* Ca3InO (Pm-3m): r²SCAN net magnetization 0.06 μB/atom
* BaCoZnP (P4/nmm): r²SCAN+rVV10 net magnetization 0.12 μB/atom